DFT results

At the r2SCAN+rVV10 level, a free-standing Hf0.5Zr0.5O2 slab (parent phase: antipolar orthorhombic Pbca, orientation: (011), cation layers: 7) (clean slab, Hf and Zr on alternating planes, indexed to a 10.0 × 5.2 × 5.1 Å bulk cell) (remark: this method missed its lab check) shows a change from the bulk in the spacing between cation layers 1 and 2 (counted from the face with the higher vacuum level) of -10.6 %, a change from the bulk in the spacing between cation layers 2 and 3 (counted from the face with the higher vacuum level) of 3.3 %, a change from the bulk in the spacing between cation layers 3 and 4 (counted from the face with the higher vacuum level) of 0.2 %, a change from the bulk in the spacing between cation layers 4 and 5 (counted from the face with the higher vacuum level) of -0.2 %, a change from the bulk in the spacing between cation layers 5 and 6 (counted from the face with the higher vacuum level) of 2.9 % and a change from the bulk in the spacing between cation layers 6 and 7 (counted from the face with the higher vacuum level) of -10.1 %. At the r2SCAN+rVV10 level, a c-ZrO2 (110) slab in vacuum (Fm-3m, 8 cation layers) (with 2 adsorbed H2O per face in a 36 Å² surface unit cell) (remark: not checked against measurements; the film left that phase as it relaxed, and what it became depends on the search) shows a change from the bulk in the spacing between cation layers 1 and 2 (counted from the surface, mean of both faces) of -14.8 %, a change from the bulk in the spacing between cation layers 2 and 3 (counted from the surface, mean of both faces) of 16.9 %, a change from the bulk in the spacing between cation layers 3 and 4 (counted from the surface, mean of both faces) of -10.2 % and a change from the bulk in the spacing between cation layers 4 and 5 (counted from the surface, mean of both faces) of 14.9 %.